Calculated properties

r²SCAN predicts that Ga3Rh9Y3Si2 [#189] has an average interband ε₂ between 800 and 2500 nm of 38.